Calculated properties

At the DFT-r2SCAN level, an O atom (bonded to 2 In and 1 Ga; 3.27 Å from the defect) at interstitial H (charge +1; as a hydroxyl; nearest metals Zn at 2.4 Å, Zn at 2.6 Å, In at 2.7 Å, Ga at 3.0 Å and In at 3.0 Å) in amorphous InGaZnO4 (cooled at 270 K/ps) (remark: not checked against measurements; a learned potential made the glass; includes a lasting rearrangement of the glass; without the cell's charged background, about 0.2 eV higher per unit of positive charge; with the core hole its sign may differ) shows an initial-state O 1s binding energy relative to the average for oxygen in the defect-free film of -0.32 eV and an initial-state oxygen 1s core-electron binding energy minus that of the same atom without the defect of 0.07 eV.